| formula | symmetry | system | method | density of states within about 0.2 eV of the Fermi level [states/eV per atom] | spin polarisation near the Fermi level [%] | largest spin moment on one atom [μB] |
|---|---|---|---|---|---|---|
| Mn3CdO4 | Pmmm | on the lattice of Mg3CdO4 | r2SCAN meta-GGA | 0.117 | 99.82 | 4.532 |